Calculated properties

GGA-PBEsol run on cubic WO3 [Pm-3m], W_i (q = 0), 32-atom simulation cell (remark: doubtful) finished: net spin moment of the cell = 0.393 μB, largest spin moment on one atom = 0.451 μB
r²SCAN run on WMoO6 [P4cc], Nb substituting for Mo, 1 in 4 (remark: doubtful: the moment doesn't fit the electron count, so bands are partly filled on this k-mesh) finished: net spin moment of the cell = 0.555 μB, largest spin moment on one atom = 0.070 μB
LDA run on trigonal GaIn3Se4 [P3m1], V_Ga (q = 0) (site 2 of 2), 48-atom simulation cell (remark: doubtful) finished: net spin moment of the cell = 0.002 μB, largest spin moment on one atom = 0.000 μB
LDA run on rhombohedral MoWS4 [R3m], V_W (q = 0), 24-atom simulation cell (remark: doubtful) finished: net spin moment of the cell = 0.000 μB